Task: estimate the RPBE//r2SCAN+rVV10 result for the etch step (*Si)2SiF2 + HF(g) + NH3(g) → (*Si)SiF3 + *SiH + NH3(g) (HF breaking the Si-Si back bond, with NH3 as the proton's relay; once the site has reacted with 1 HF) on mono-H-terminated Si(111), one H per top-layer Si (1.15 nm² slab cell) (remark: not checked against measurements).
Answer: total adsorption energy of both molecules before reaction, negative if bound -0.50 eV, overall reaction energy, separated reactants to separated products -0.74 eV, energy of the adsorbed product state with respect to the separated reactants -0.53 eV and E<sub>des</sub> of the gaseous product -0.21 eV